{"formula": "SiGe", "sg": "P1", "measured": "Si0.5Ge0.5 (alloy, amorphous): optical gap 1.45 eV (film, hydrogenated a-Si,Ge:H, about 50 at.% Ge, glow discharge, Tauc plot)", "xc": "DFT-PBE", "calculated max. energy gap near EF [eV]": 0.530, "calculated energy separation between the highest filled and lowest empty states [eV]": 0.530}
{"formula": "SnPt3SSe7", "sg": "Pm", "case": "neutral missing Pt atom (next to 1 S and 5 Se), 24-atom cell, μi = μi(pure element)", "xc": "PBE+D3(BJ)", "energy of formation [eV]": 3.0}